Computed values

aminated monoclinic HfO2(001) (bridging NH2: 3.8 nm⁻², bridging OH: 3.8 nm⁻²), surface Hf atom (bonded to 6 O, and to O of the adsorbate; 1.6 Å below the adsorbate-free surface's top heavy atom) beside reacted W(CO)6 (turned into C6H2NO6W (with NH2 from the slab, on Hf)), adsorbed at a surface density of 0.95 × 10¹⁴ per cm² | PBEsol ΔSCF on r2SCAN+rVV10 geometries (remark: its lab check passed, but had no case like this; the surface is metastable, as it has a lower form; its calibration, in a metal, may not carry over; other products may be lower; less sure for a transition metal in a compound) | EB(Hf 4f7/2) (adsorbate-free surface E_vac = 0, calibrated to one experimental line): 20.43 eV